{"compound": "rutile TiO₂", "system": "Mo_Ti, charge +1, spin 1/2, about Cs symmetry, nucleus: O with 3 Ti at 1.95 Å, 5.44 Å from the atom with the most spin, mean of 2 alike", "method": "PBEsol on HSE06 geometries", "remark": "its structure isn't quite that of the measured centre", "isotropic ¹⁷O hyperfine coupling a [MHz]": -2.33, "axial ¹⁷O hyperfine coupling b (A∥ = a + 2b) [MHz]": -0.09, "quadrupole coupling eQVzz/h of ¹⁷O [MHz]": 0.97, "net spin on the atom (in its Voronoi cell) [electrons]": 0.001}
{"compound": "alpha-quartz GeO₂", "system": "Si_Ge–Y_Ge pair, charge 0, spin 1/2, about C1 symmetry, nucleus: O with 1 Ge at 1.70 Å and 1 Y at 2.08 Å, 2.87 Å from the atom with the most spin", "method": "r²SCAN on HSE06 geometries", "remark": "a lower, rearranged state exists; in a test radical the isotropic part was over 25% off the all-electron value", "isotropic ¹⁷O hyperfine coupling a [MHz]": -15.7, "axial ¹⁷O hyperfine coupling b (A∥ = a + 2b) [MHz]": -14.0}
{"compound": "baddeleyite-type HfO₂", "system": "C_O–Ca_Hf pair, charge -1, spin 1/2, on the O site with 3 Hf at a mean 2.08 Å, about C1 symmetry, nucleus: O with 1 C at 1.47 Å and 3 Hf at 2.19 to 2.23 Å, 1.47 Å from the atom with the most spin", "method": "DD-PBE0 on HSE06 geometries", "isotropic ¹⁷O hyperfine coupling a [MHz]": -9.68, "axial ¹⁷O hyperfine coupling b (A∥ = a + 2b) [MHz]": -11.3, "quadrupole coupling eQVzz/h of ¹⁷O [MHz]": -7.03, "net spin on the atom (in its Voronoi cell) [electrons]": 0.069}
{"compound": "periclase (MgO)", "system": "F_O–Ti_Mg pair, charge 0, spin 3/2, about Cs symmetry, nucleus: O with 5 Mg at 2.00 to 2.11 Å and 1 Ti at 2.22 Å, 2.22 Å from the atom with the most spin, mean of 2 alike", "method": "PBEsol on HSE06 geometries", "isotropic ¹⁷O hyperfine coupling a [MHz]": -7.87, "axial ¹⁷O hyperfine coupling b (A∥ = a + 2b) [MHz]": 1.52, "quadrupole coupling eQVzz/h of ¹⁷O [MHz]": -0.48, "net spin on the atom (in its Voronoi cell) [electrons]": 0.078}
{"compound": "ordered Hf₀.₅Zr₀.₅O₂", "space_group": "Pc, monoclinic", "system": "C_O–Ga_Hf pair, polar orthorhombic phase, Hf and Zr in alternate (001) planes, charge 0, spin 1/2, on the O site with 2 Hf and 1 Zr at a mean 2.11 Å, about C1 symmetry, nucleus: O with 1 C at 1.44 Å, 1 Hf at 2.11 Å and 2 Zr at 2.24 to 2.83 Å, 1.44 Å from the atom with the most spin", "method": "hybrid DFT (HSE06)", "remark": "this charge is never the stable one", "isotropic ¹⁷O hyperfine coupling a [MHz]": -5.90, "axial ¹⁷O hyperfine coupling b (A∥ = a + 2b) [MHz]": -12.2, "quadrupole coupling eQVzz/h of ¹⁷O [MHz]": -7.45, "field-gradient asymmetry η": 0.67, "net spin on the atom (in its Voronoi cell) [electrons]": 0.071, "net s spin on the atom (in its PAW sphere) [electrons]": 0.001}
{"compound": "monoclinic ZrO₂", "space_group": "P2₁/c, monoclinic", "system": "Au_Zr, charge 0, spin 1/2, about C1 symmetry, nucleus: O with 1 Au at 1.98 Å and 2 Zr at 2.11 to 2.16 Å, 2.78 Å from the atom with the most spin", "method": "DD-PBE0 on HSE06 geometries", "remark": "this charge is never the stable one", "isotropic ¹⁷O hyperfine coupling a [MHz]": -5.39, "axial ¹⁷O hyperfine coupling b (A∥ = a + 2b) [MHz]": -3.43, "quadrupole coupling eQVzz/h of ¹⁷O [MHz]": -7.28, "net spin on the atom (in its Voronoi cell) [electrons]": 0.018}
{"compound": "c-In₂O₃", "system": "Al_In–Mg_In pair, charge 0, spin 1/2, on the In site with 6 O at a mean 2.18 Å and the In site with 6 O at a mean 2.19 Å, about C1 symmetry, nucleus: O with 1 Al at 1.93 Å, 2 In at 2.25 to 2.26 Å and 1 Mg at 2.28 Å, 2.54 Å from the atom with the most spin", "method": "DD-PBE0 on HSE06 geometries", "remark": "a lower, rearranged state exists", "isotropic ¹⁷O hyperfine coupling a [MHz]": -22.3, "axial ¹⁷O hyperfine coupling b (A∥ = a + 2b) [MHz]": -24.4, "quadrupole coupling eQVzz/h of ¹⁷O [MHz]": -3.65, "net spin on the atom (in its Voronoi cell) [electrons]": 0.146}
{"compound": "alpha-Al₂O₃", "system": "Rh_Al, charge -1, spin 1/2, about C1 symmetry, nucleus: O with 3 Al at 1.78 to 1.93 Å and 1 Rh at 2.21 Å, 2.21 Å from the atom with the most spin", "method": "PBEsol on HSE06 geometries", "isotropic ¹⁷O hyperfine coupling a [MHz]": -81.0, "axial ¹⁷O hyperfine coupling b (A∥ = a + 2b) [MHz]": -17.5, "quadrupole coupling eQVzz/h of ¹⁷O [MHz]": 2.07, "net spin on the atom (in its Voronoi cell) [electrons]": 0.110}
{"compound": "cubic Y2O3", "space_group": "Ia-3", "system": "Al on Y's site next to Zr on Y's site, charge 0, spin 1/2, on the Y site with 6 O at a mean 2.28 Å and the Y site with 6 O at a mean 2.28 Å, about C1 symmetry, nucleus: O with 1 Al at 1.83 Å and 3 Y at 2.40 to 2.46 Å, 2.42 Å from the atom with the most spin", "method": "PBEsol on HSE06 geometries", "isotropic ¹⁷O hyperfine coupling a [MHz]": -22.2, "axial ¹⁷O hyperfine coupling b (A∥ = a + 2b) [MHz]": -1.16, "quadrupole coupling eQVzz/h of ¹⁷O [MHz]": -2.14, "net spin on the atom (in its Voronoi cell) [electrons]": 0.041}
{"compound": "hexagonal La₂O₃", "system": "Zr_La–V_O pair, charge 0, spin 1/2, on the O site with 4 La at a mean 2.39 Å, about Cs symmetry, nucleus: O with 1 Zr at 2.06 Å and 3 La at 2.37 to 2.46 Å, 2.06 Å from the atom with the most spin, mean of 2 alike", "method": "r²SCAN on HSE06 geometries", "remark": "this charge is never the stable one; in a test radical the isotropic part was over 25% off the all-electron value", "isotropic ¹⁷O hyperfine coupling a [MHz]": -3.65, "axial ¹⁷O hyperfine coupling b (A∥ = a + 2b) [MHz]": -3.99}
{"compound": "quartz (SiO₂)", "space_group": "P3₂21, trigonal", "system": "Zr_Si–Cuᵢ pair, charge +2, spin 1/2, about C1 symmetry, nucleus: O with 2 Si at 1.68 Å and 1 Cu at 1.92 Å, 1.92 Å from the atom with the most spin", "method": "DD-PBE0 on HSE06 geometries", "isotropic ¹⁷O hyperfine coupling a [MHz]": -28.7, "axial ¹⁷O hyperfine coupling b (A∥ = a + 2b) [MHz]": -6.83, "quadrupole coupling eQVzz/h of ¹⁷O [MHz]": 5.17, "net spin on the atom (in its Voronoi cell) [electrons]": 0.031}
{"compound": "beta-Ga₂O₃", "system": "Pt_Ga, charge 0, spin 1/2, on the Ga site with 6 O at a mean 2.00 Å, about C1 symmetry, nucleus: O with 3 Ga at 1.84 to 2.01 Å and 1 Pt at 2.29 Å, 2.29 Å from the atom with the most spin", "method": "PBEsol on HSE06 geometries", "isotropic ¹⁷O hyperfine coupling a [MHz]": -97.2, "axial ¹⁷O hyperfine coupling b (A∥ = a + 2b) [MHz]": -21.9, "quadrupole coupling eQVzz/h of ¹⁷O [MHz]": -2.38, "net spin on the atom (in its Voronoi cell) [electrons]": 0.145}